r²SCAN+rVV10 run on zinc blende GaN doped with 25% Cr on the cation sites, stress-free, one quasi-random Ga36Cr12N48 cell finished: effective coordination number of Ga = 4.0, mean bond length of Ga = 1.945 Å, effective coordination number of Cr = 4.0, mean bond length of Cr = 1.949 Å, effective coordination number of N = 4.0, mean bond length of N = 1.946 Å
r²SCAN+rVV10 run on polar Pca2₁ phase of ZrO₂ with 6.25 cat.% Ga and compensating vacancies on 1.56% of O sites, clamped to the polar phase's (111) plane at +1% biaxial strain, in its own lowest orientation, one quasi-random Zr30Ga2O63 cell finished: effective coordination number of Ga = 4.9, mean bond length of Ga = 1.965 Å, effective coordination number of Zr = 6.5, mean bond length of Zr = 2.142 Å, effective coordination number of O = 3.3, mean bond length of O = 2.131 Å
r²SCAN+rVV10 run on GaN, layered hexagonal, buckling suppressed by constraint, cation-site dopants Mg (8.33%) and Zr (8.33%), clamped to the wurtzite phase's (0001) plane at -2% biaxial strain, one quasi-random Ga40Mg4Zr4N48 cell finished: effective coordination number of Ga = 3.1, mean bond length of Ga = 1.828 Å, effective coordination number of Mg = 3.4, mean bond length of Mg = 1.958 Å, effective coordination number of Zr = 3.8, mean bond length of Zr = 2.008 Å
r²SCAN+rVV10 run on rock salt GaN with Mg on 25% of the cation sites and Ge on 25% of the cation sites, stress-free, one quasi-random Ga24Mg12Ge12N48 cell finished: effective coordination number of Ga = 5.8, mean bond length of Ga = 2.102 Å, effective coordination number of Ge = 5.8, mean bond length of Ge = 2.028 Å, effective coordination number of Mg = 5.9, mean bond length of Mg = 2.180 Å